Calculated properties

Calculations on Mn24ClF47 (P1) with r²SCAN+U yield a compression modulus of 79 GPa.